Compound, Space group, System, Functional, Remark, Result
"bare CoSi2(111), ending in a Si-Co-Si trilayer", -, "surface Si atom (bonded to 3 Co and 3 Si, and to Cl and Ta of the adsorbate; level with the adsorbate-free surface's top heavy atom; one of 2 alike) beside intact adsorbed TaCl5, coverage 0.91 per nm²", RPBE ΔSCF on r2SCAN+rVV10 geometries, "its lab check passed, but had no case like this; at best metastable, as a reacted form is lower", Si 2p3/2 core-level binding energy relative to E_F (calibrated against one experimental peak) 99.68 eV; Si 2p3/2 binding energy shift relative to the substrate peak 0.19 eV
Co(0001) (clean surface), -, "ordered monolayer of the carboxylic acid C7H6O2 (R-COOH → RCOO* + ½ H2, R = phenyl), 2-molecule cell, 3.81 molecules/nm²", BEEF-vdW on rev-vdW-DF2 geometries, this kind of calculation missed its lab check; such changes were mostly too negative, ΔΦ -1.42 eV
amorphous 1:1:4 indium-gallium-zinc oxide, -, "Zn atom (neighbours O at 1.97, 2.01 and 2.02 Å; H at 1.62 Å; nearest metal Zn at 2.82 Å; 1.62 Å from the defect) at an O vacancy holding two H (charge 0; as two H on metals; the missing O was bonded to 1 In and 3 Zn; nearest metals Zn at 1.9 Å, Zn at 2.1 Å, Zn at 2.3 Å, In at 2.6 Å and Zn at 3.1 Å)", HSE06 on r2SCAN geometries, "such values missed their lab check; a learned potential made the glass; the sign means little, as η is near 1", C_Q (e²qQ/h) of ⁶⁷Zn 10.7 MHz; η_Q 0.96
reaction MoO(acac)2(OH)* → MoO(acac)2* + OH* on Mo(110), -, acac: acetylacetonate, RPBE//rev-vdW-DF2, -, barrier height from the adsorbed reactant to the transition state 0.56 eV
sixfold-coordinated site on the α-AlF3 (01-12) surface, -, "ligand transfer F* + Hacac → acac* + HF, which hands acac to a top Al atom (originally bonded to 6 F), surface area of 1.92 nm² per cell", r2SCAN+rVV10, -, "zero-point energy correction to the activation barrier, relative to the adsorbed state -0.08 eV; ΔZPE‡ (separated reactants → TS) -0.03 eV; ZPVE correction to the adsorption energy before reaction 0.05 eV"
strontium–tin neutral-atom pair in isolation, -, "pair energy minus the sum of the isolated-atom energies, lowest state found", scalar-relativistic Hartree-Fock, not checked against measurements, interaction energy at a separation of 2.2 Å 4.394 eV; interaction energy at a separation of 2.4 Å 1.804 eV; interaction energy at a separation of 2.6 Å 0.250 eV; interaction energy at a separation of 2.8 Å -0.598 eV
m-ZrO2(-111) hydroxylated with 4.5 bridging OH nm⁻², -, "reaction O-H* + Hf(NEtMe)4 → O-Hf(NEtMe)3* + HNEtMe (Hf(NEtMe)4 = tetrakis(ethylmethylamido)hafnium), A = 1.33 nm² per cell", ωB97M-V//r2SCAN+rVV10, r2SCAN+rVV10 missed its lab check on barriers, E_TS relative to the separated reactants -2.29 eV
"Al,Sc-codoped polar orthorhombic (Pca2_1) ZrO2 with Al on 3.12% and Sc on 3.12% of the cation sites and compensating vacancies on 1.56% of the O sites", -, "at zero stress, one Zr30AlScO63 SQS realization, spatially uniform switching, roles of polar and spacer layers exchanged", r2SCAN+rVV10, -, "mean anion displacement between the two polarization states, relative to the cations 0.513 Å; path-averaged Z* per anion -1.97 e"
SiCl2F* dissociation to SiClF* + Cl* on Ni-terminated δ-Ni2Si(100) (cell axes ordered b < a < c), -, -, optB88-vdW//rev-vdW-DF2, not checked against measurements, "reaction energy E_rxn, non-interacting separate adsorbates -0.02 eV"
bare (001) surface of the monoclinic polymorph of HfO2, -, "ordered monolayer of the phosphonic acid C4H11O3P (R-PO(OH)2 → RPO3H* + H*, R = butyl, H* on a surface anion), 1-molecule cell, 3.79 molecules/nm²", rev-vdW-DF2, this kind of calculation missed its lab check; such changes were mostly too negative; includes a rearrangement of the surface, coating-induced work function change Δφ from the vacuum level shift under flat-band conditions -1.59 eV
neon–scandium neutral-atom pair in isolation, -, "energies in the center-of-mass system, collision at zero impact parameter, lowest state found", scalar-relativistic ωB97M-V, not checked against measurements, minimum internuclear distance at a collision energy of 1 eV 1.936 Å; minimum internuclear distance at a collision energy of 3 eV 1.650 Å; minimum internuclear distance at a collision energy of 10 eV 1.376 Å; minimum internuclear distance at a collision energy of 30 eV 1.119 Å; minimum internuclear distance at a collision energy of 100 eV 0.813 Å; minimum internuclear distance at a collision energy of 300 eV 0.591 Å
Cu2SrGe2, I4/mmm, crystal structure from r2SCAN, PBEsol + Boltzmann transport with a constant mean free path, not checked against measurements, "three-axis average of the transverse orbital MR at a field-mean free path product of 100 T nm 0.72 %; three-axis average of the transverse orbital MR at a field-mean free path product of 1000 T nm 21 %; longitudinal orbital MR (three-axis average, field × mean free path = 100 T nm) 0.19 %; longitudinal orbital MR (three-axis average, field × mean free path = 1000 T nm) 7.1 %"
gas-phase reaction Si(NMe2)4 → Si(NMe2)3 + NMe2, -, -, a collision-limit estimate on PBE0-D3(BJ), not checked against measurements, "maximum possible log10 k∞ at 200 °C, k∞ in s⁻¹ -21.4; maximum possible log10 k∞ at 300 °C, k∞ in s⁻¹ -14.0; maximum possible log10 k∞ at 400 °C, k∞ in s⁻¹ -8.8"
free-standing (-101) slab of monoclinic (P21/c) Hf0.5Zr0.5O2 with 8 cation layers, -, "alternating Hf/Zr planes, (2×1) surface cell, no adsorbates", one-shot HSE06 on r2SCAN+rVV10 orbitals and geometries, not checked against measurements; the k-mesh can miss a band edge, "electron affinity E_vac − E_C (bulk E_C, avg. of both faces) 1.99 eV"
a-In-Zn-O (cation ratio In:Zn = 1:5), -, "O atom (bonded to 4 Zn at 1.91 to 1.95 Å), defect-free, melt-quenched sample 1", LAK on r2SCAN geometries, such values missed their lab check; a learned potential made the glass, nuclear quadrupole coupling constant C_Q of ¹⁷O 0.73 MHz
gaseous InMe2(NiPr2)⁺, -, "doublet, cation of: (diisopropylamido)dimethylindium", ωB97X-D3(BJ), -, stockholder (Hirshfeld) charge on In 0.66 e; charge per CH3 ligand (Hirshfeld) -0.08 e; Hirshfeld charge on the diisopropylamido ligand 0.50 e; Hirshfeld spin density on In 0.01; Hirshfeld fragment spin population per methyl ligand 0.01; Hirshfeld spin population on the diisopropylamido ligand 0.97
phosphorus–nickel neutral-atom pair in isolation, -, "energies in the center-of-mass system, collision at zero impact parameter, lowest state found", scalar-relativistic LDA, not checked against measurements, minimum internuclear distance at a collision energy of 1 eV 1.461 Å; minimum internuclear distance at a collision energy of 3 eV 1.406 Å; minimum internuclear distance at a collision energy of 10 eV 1.279 Å; minimum internuclear distance at a collision energy of 30 eV 1.093 Å; minimum internuclear distance at a collision energy of 100 eV 0.870 Å; minimum internuclear distance at a collision energy of 300 eV 0.679 Å
Co2CaSi2, I4/mmm, "J ∥ [100] on (001), single crystal, Fuchs-Sondheimer-type diffuse surfaces with p = 0", r2SCAN + a Boltzmann size-effect model, not checked against measurements; its bulk resistivity comes from a calculation that missed its lab check, electrical resistivity as a 5 nm thin film at 295 K 35.1 μΩ-cm; electrical resistivity as a 10 nm thin film at 295 K 25.2 μΩ-cm; electrical resistivity as a 20 nm thin film at 295 K 19.6 μΩ-cm
a-SiO2 surface terminated by 4.1 Si-CH3 nm⁻², -, "tricarbonyl(trimethylenemethane)ruthenium adsorbed, lateral cell area 1.45 nm², under 10 Pa of gas", transition-state theory on rev-vdW-DF2//r2SCAN+rVV10, not checked against measurements; one patch of a glass that a learned potential made; the slab may have a lower form, "common logarithm of the fraction of sites occupied by the intact molecule at equilibrium at 250 °C, disregarding reactions -9.1"
Si(001)-(2×1) surface terminated with hydrogen except at the reaction site, -, "band of the Si-H stretch of SiH bonded to Ge and two Si (one mode per cell) at the reacting site after the step Cl* + H* → HCl(g) (with one atom from each of two neighbouring top atoms that aren't dimerised (SiH-Cl and GeH-H); each site atom also has an outer H), in-plane cell area of 2.4 nm²", PBEsol, the product may have lower forms, average length of the stretching bonds 1.506 Å
single-atom Cl adsorbate on the Si termination of tetragonal WSi2(112), -, -, r2SCAN+rVV10//rev-vdW-DF2, the same calculation in rev-vdW-DF2 missed its lab check on binding energies, Gibbs adsorption energy within the harmonic approximation at 200 °C and 10 Pa -2.95 eV; Gibbs adsorption energy within the harmonic approximation at 300 °C and 10 Pa -2.75 eV; Gibbs adsorption energy within the harmonic approximation at 400 °C and 10 Pa -2.55 eV
"Hf-doped InGaZnO4 (R3m, 6.25% of Ga sites, 7.7×10²⁰ cm⁻³)", -, "crystalline, Ga and Zn in distinct layers, ordered neutral dopants, lattice constants fixed at pristine r2SCAN values, SOC neglected", r2SCAN, not checked against measurements, theoretical band gap of the pristine host 1.746 eV
In–As bond oxidation in In(OH)2(H2O)-AsH2 (InAs cluster model) by aqueous Br2, -, "stepwise oxidation mechanism, 3 additional explicit waters, etchant concentration 1 mol/L", ωB97M-V/C-PCM//B3LYP-D4, this method missed its lab check; includes the metal's uptake of water; the metal may hold too few waters, "free energy of the pre-reaction complex with respect to the isolated reactants at 25 °C 4.8 kJ mol⁻¹; Gibbs energy of the intermediate relative to the separated reactants (with the bond whole and no new group other than water on the metal after the oxidant has split, 25 °C) -152.9 kJ/mol; free energy of the product complex with respect to the isolated reactants at 25 °C -259.2 kJ mol⁻¹"
amorphous InGaZnO4 with 6.9 OH per 100 Å² of surface, -, "reaction O-H* + Ru(EtCp)2 → O-Ru(EtCp)* + EtCpH (Ru(EtCp)2 = bis(ethylcyclopentadienyl)ruthenium) at a full inhibitor layer of (dimethylamino)trimethylsilane (bound by SiMe3(NMe2) + H* → SiC3H9* + C2H7N; 3.4 per nm²), lateral cell area 1.16 nm², under 10 Pa of gas", transition-state theory on HSE06-D3(BJ)//r2SCAN+rVV10, "not checked against measurements; crowded by its periodic images; from a constrained structure, not a true saddle; one patch of a glass that a learned potential made; the final products' energy is unknown; the slab has a lower form; with estimated vibrations", "common logarithm of the net per-site reaction rate in s⁻¹ at 150 °C, competition from other reactions ignored -57.4; common logarithm of the net per-site reaction rate in s⁻¹ at 250 °C, competition from other reactions ignored -46.8; common logarithm of the net per-site reaction rate in s⁻¹ at 350 °C, competition from other reactions ignored -39.5"
alpha-GaN, -, "substitutional Se on the N site (Se_N), charge state +1, free-carrier scattering neglected, defect concentration 1 × 10²⁰ cm⁻³, directionally averaged", HSE06 (partly with r2SCAN force constants) + T-matrix and Boltzmann transport, the same calculation in r2SCAN missed its lab check on dopants that give free carriers; the defect's scattering is probably a little low, "κ_L (300 K, defect IFC perturbation only) 156 W/(m K)"
t-phase ZrO2 (space group P42/nmc) with 12.5 cation% Sc and 12.5 cation% Ta, -, "no applied stress, one SQS realization with cell contents Zr24Sc4Ta4O64", HSE06, "the same calculation in r2SCAN+rVV10 missed its lab check; the tetragonal cell is distorted, and is tetragonal only on average", mean static relative permittivity at constant strain 47.4; smallest eigenvalue of the static ε_r tensor at zero strain change 19.4; intermediate principal static dielectric constant at constant strain 44.5; highest principal static k value at fixed strain 78.2
CH3CH(CH2)CH3 adsorbed on Al/Co-terminated CoAl(110), -, in-plane cell area 0.91 nm², optB88-vdW//rev-vdW-DF2, "not checked against measurements; a forced packing, past saturation", "average formation energy per adsorbate at a coverage of 6.6 nm⁻², relative to gas-phase CH4 and H2 3.48 eV"
bilayer 3R-MoS2 with stacking sequence AbA-BcB from bottom to top, -, "anion sites in capitals, lowest plane first, at a biaxial strain of +4%", r2SCAN+rVV10, not checked against measurements, transferred electron density Δn (bottom layer → top layer) 2.16 ×10¹² cm⁻²
amorphous In-Ga-Zn oxide (In:Ga:Zn = 3:1:1), -, "O atom (bonded to 2 In and 2 Zn; 2.68 Å from the defect) at an O vacancy holding two H (charge +2; as one H on metal and a hydroxyl; the missing O was bonded to 1 In and 3 Zn; nearest metals In at 2.0 Å, Zn at 2.1 Å, Zn at 2.3 Å, Zn at 2.8 Å and Zn at 3.1 Å)", LAK on r2SCAN geometries, such values missed their lab check; a learned potential made the glass, nuclear quadrupole coupling constant C_Q of ¹⁷O 4.83 MHz
Se migration along the Σ9 (221)[1-10] symmetrical tilt grain boundary in fcc Ag, -, -, RPBE, the same calculation in r2SCAN missed its lab check, "segregation energy from the Ag lattice interior, most stable bulk site as reference (negative = stable segregation) -0.28 eV"
symmetric Σ17 [1-10] tilt boundary on (334) in RuAl with the CsCl structure, -, -, r2SCAN, -, "r_void,max (void center to nearest nucleus) 2.13 Å"
O at an interstitial site in amorphous In-Ga-Zn oxide (In:Ga:Zn = 1:3:6 at. ratio), -, "at a site where it rests at charge 0 as a peroxide ion, with O bonded to Ga at 1.92 Å, Zn at 2.13 Å, Zn at 2.19 Å, and O bonded to Zn at 2.08 Å, Ga at 2.08 Å, Fermi level at the conduction band minimum, against ½O2", DD-PBE0, "a learned potential made the glass; not checked against measurements, and a related check on crystals missed; one site in one model; includes a lasting rearrangement of the glass", formation energy of the defect in the -2 charge state -2.53 eV